Computed values

Calculations on S on O's site near the interface of amorphous Al2O3 on monolayer MoS2 (within a-Al2O3, 1.0 Å beyond interface 1, first shell of 3 Al) with r²SCAN+rVV10 (remark: one site in one model; shallow levels aren't counted; includes a wider rearrangement of the stack) yield a most stable charge state for EF at the valence band maximum of monolayer MoS2 of 2 e and a ground-state defect charge q with εF at the monolayer MoS2 conduction-band minimum of 0.00 e.